Calculated properties

One impact of a neutral 5 eV F atom on amorphous SiO2 with 1.4 free OH per nm² (incident along the normal, on a line that passes 0.34 Å from O 0.6 Å below the top and 1.46 Å from Si 1.2 Å below the top, slab at 0 K, at the moment of the greatest force on the projectile) was studied in r2SCAN molecular dynamics (remark: one trajectory, not a mean; a learned potential made the glass), where its force on the incident particle equals 13.2 eV/Å, its projectile–nearest O distance equals 1.47 Å and its depth of the projectile relative to the highest host atom (positive below, negative above) equals -0.65 Å.

Within r2SCAN molecular dynamics, one impact of a neutral 35 eV Ar atom on structurally rearranged amorphous Si$_{3}$N$_{4}$ surface bearing NH$_{2}$ and NH groups (incident along the normal, aimed at a point 0.1 Å from the highest Si atom, on a line that passes 0.60 Å from H 0.7 Å above the top and 0.66 Å from N at the top, slab at 0 K, at the moment of the greatest force on the projectile) (remark: one trajectory, not a mean; a learned potential made the glass) is found to have a force on the incident particle of 23.7 eV/Å, a projectile–nearest N distance of 1.68 Å and a depth of the projectile relative to the highest host atom (positive below, negative above) of -1.18 Å.